crystal	symmetry	method	volume [Å³/atom]
NbPt2S3Se3	Cm	HSE06+D3(BJ)	19